## Ba3Sr (space group P-6m2)
HISS results
remark: doubtful
average Fermi velocity: 2.077 10⁵ m/s

## Ti2N (space group P-3m1), on the lattice of Hf2N
r2SCAN+SOC results
average Fermi velocity: 2.254 10⁵ m/s

## SnGaYZn (space group Pmmm)
WC results
remark: doubtful
average Fermi velocity: 6.463 10⁵ m/s

## YBa3 (space group Pmm2)
HSE06 results
remark: doubtful
average Fermi velocity: 2.229 10⁵ m/s